Computed values

Compound & Space group & Case & Method & Remark & Result \\
\hline
HfTaGe & I4/mmm, No. 139 & - & MACE-MPA-0 (machine-learned potential) & - & frequency of the lowest Γ-point optical mode (negative values denote imaginary frequencies) 78.52 cm⁻¹ \\
Lu$_2$CrAlO$_6$ & P4/mmm, No. 123 & - & PBEsol & not the ground state & frequency of the lowest Γ-point optical mode (negative values denote imaginary frequencies) -305.2 cm⁻¹ \\
WCu$_3$Al$_2$ & P6$_3$/mmc, No. 194 & - & EAM (force field) & doubtful: it relaxed to a cell whose proportions differ from the given one's by over 8% & frequency of the lowest Γ-point optical mode (negative values denote imaginary frequencies) -62.31 cm⁻¹ \\
Mn$_2$Co$_3$Si & P-3m1, No. 164 & - & MACE-MPA-0 (machine-learned potential) & - & frequency of the lowest Γ-point optical mode (negative values denote imaginary frequencies) 141.7 cm⁻¹ \\
MoPd$_{12}$ & Im-3, No. 204 & - & PET-OMat-S (machine-learned potential) & - & frequency of the lowest Γ-point optical mode (negative values denote imaginary frequencies) 80.04 cm⁻¹ \\
Cd5ZnSe4Te2 & P3m1 & - & Stillinger-Weber (force field) & - & frequency of the lowest Γ-point optical mode (negative values denote imaginary frequencies) 27.59 cm⁻¹ \\
Al$_2$B$_2$NAs$_3$ & Amm2, No. 38 & - & PBEsol & - & frequency of the lowest Γ-point optical mode (negative values denote imaginary frequencies) -550.4 cm⁻¹ \\
BaAgAlH6 & F-43m & - & PET-MAD-S 1.6 (machine-learned potential) & - & frequency of the lowest Γ-point optical mode (negative values denote imaginary frequencies) 82.78 cm⁻¹ \\
Mg2CdZnO4 & P3m1 & - & r²SCAN+D4 & - & frequency of the lowest Γ-point optical mode (negative values denote imaginary frequencies) 49.25 cm⁻¹ \\
TiCoNiCu & Pmmm, No. 47 & - & SevenNet-0 (machine-learned potential) & - & frequency of the lowest Γ-point optical mode (negative values denote imaginary frequencies) 134.3 cm⁻¹ \\
SrCaCo$_2$In$_8$ & Pmm2, No. 25 & - & PET-OMat-S (machine-learned potential) & - & frequency of the lowest Γ-point optical mode (negative values denote imaginary frequencies) 46.53 cm⁻¹ \\
Ba$_2$Pd$_6$SiAs & R-3m, No. 166 & - & PET-OMat-S (machine-learned potential) & - & frequency of the lowest Γ-point optical mode (negative values denote imaginary frequencies) 49.41 cm⁻¹ \\
Li4CdN2 & C2/m & - & PBEsol & doubtful: it relaxed to a cell whose proportions differ from the given one's by over 8% & frequency of the lowest Γ-point optical mode (negative values denote imaginary frequencies) 155.2 cm⁻¹; average ε$_∞$ 6.847; strong-absorption onset (α = 10 μm⁻¹) 1.960 eV; 589 nm reflectivity 32.39 %; real refractive index (589 nm) 3.485; optical extinction coefficient at a wavelength of 589 nm 0.710 \\
V$_4$ZnSnC$_2$ & P-6m2, No. 187 & - & PET-OMat-S (machine-learned potential) & - & frequency of the lowest Γ-point optical mode (negative values denote imaginary frequencies) 83.30 cm⁻¹ \\
Sr10N4SeS3 & P1 & - & PBEsol & - & frequency of the lowest Γ-point optical mode (negative values denote imaginary frequencies) 48.43 cm⁻¹ \\
Zn$_3$NbAu$_4$ & P4/mmm, No. 123 & - & r2SCAN & - & frequency of the lowest Γ-point optical mode (negative values denote imaginary frequencies) 40.99 cm⁻¹ \\
Li$_2$PbSn & F-43m, No. 216 & - & PBEsol & - & frequency of the lowest Γ-point optical mode (negative values denote imaginary frequencies) 91.94 cm⁻¹ \\
Ti$_5$Ni$_4$Pt & P4/mmm, No. 123 & - & EAM (force field) & doubtful: it relaxed to a cell whose proportions differ from the given one's by over 8% & frequency of the lowest Γ-point optical mode (negative values denote imaginary frequencies) 63.30 cm⁻¹ \\
YSc2Ge4 & Immm & - & r2SCAN & - & frequency of the lowest Γ-point optical mode (negative values denote imaginary frequencies) 47.74 cm⁻¹ \\
CaAlNO & Pca2$_1$, No. 29 & - & SevenNet-l3i5 (machine-learned potential) & - & frequency of the lowest Γ-point optical mode (negative values denote imaginary frequencies) 95.70 cm⁻¹ \\
Zr$_3$VCN$_3$ & P4/mmm, No. 123 & - & PBEsol & not the ground state & frequency of the lowest Γ-point optical mode (negative values denote imaginary frequencies) 154.3 cm⁻¹ \\
alpha-Mg2V2O7 & P21/c & -2% uniaxial strain along [010] & PBEsol & - & frequency of the lowest Γ-point optical mode (negative values denote imaginary frequencies) 109.1 cm⁻¹ \\
Nb3Ru5Ni4 & Pmmm & - & PBEsol & - & frequency of the lowest Γ-point optical mode (negative values denote imaginary frequencies) 104.8 cm⁻¹ \\
Zn$_3$WN$_4$ & I-42m, No. 121 & - & PBEsol & - & frequency of the lowest Γ-point optical mode (negative values denote imaginary frequencies) 139.2 cm⁻¹ \\